Computed values

ordered PbS$_{0.4}$Se$_{0.2}$Te$_{0.4}$ in I4mm by HSE06 => lattice constant a 4.411 Å, lattice constant c 32.03 Å, mass per unit volume 7.645 g cm⁻³, nearest-neighbor distance averaged over all atoms 2.927 Å
Hf$_{2}$PdS$_{6}$ in P-1 by rev-vdW-DF2 => calculated electronic band gap 0.69 eV
PdCo$_{2}$Ni$_{2}$Si$_{10}$ in R3m, at 3 GPa by HSE06 => N(E) within ~0.4 eV of E$_{F}$ 0.154 states/eV per atom
In4TeS3 in P21 by r2SCAN => directional harmonic mean hole mass ⟨1/m$_{h}$*⟩⁻¹ 0.701 m_0, energy difference ΔE with respect to the Pm ordered configuration 0.071 meV atom⁻¹
La$_{2}$AlLuO$_{6}$ in Pm, +1% uniaxial strain along [001] by r2SCAN => effective mass of electrons 0.55 m_0
HfAu5 in Cmmm, on the lattice of HfRh5 by HSEsol => N(E) within ~0.2 eV of E$_{F}$ 0.351 states/eV per atom
Au6ZnGa in Fmmm by PBEsol => N(E) within ~0.4 eV of E$_{F}$ 0.280 states/eV per atom
ZrPdAg in I4mm by MACE-MPA-0 (machine-learned potential) => B$_{0}$ 135 GPa
ZrSn$_{2}$PtS$_{8}$ in P3m1, +2% uniaxial strain along [1-100] by rev-vdW-DF2 => cell volume per atom 21.8 Å³/atom
MgTaCoAu in P4mm by SCAN+rVV10 => calculated electronic band gap 0.00 eV
Ge$_2$IrNi$_2$Pd in P$\bar{6}$m2 by PET-OMat-S (machine-learned potential) (remark: without LO-TO splitting) => highest phonon wavenumber at q = 0 (without LO–TO splitting) 248 cm⁻¹
ordered Cd$_{0.5}$Hg$_{0.5}$S in P2$_{1}$ by HSE06 => energy difference ΔE with respect to the Pna21 ordered configuration -0.247 meV atom⁻¹
RbYIn2Br6 in R3, -1.6% biaxial strain in the (10-10) plane by PBEsol => strain energy 0.453 meV atom⁻¹, average in-plane stress (σ$_{xx}$ + σ$_{yy}$)/2 (tensile > 0) -0.102 GPa
Pb3STe2 in P-3m1 by HSE06 => cell volume per atom 31.7 Å³/atom
Ba4Mg3Li in P4/mmm by PET-OMAD-S (machine-learned potential) => B$_{0}$ 14 GPa
CaSbAsO$_{6}$ in P-31m by HSE06 => calculated electronic band gap 4.75 eV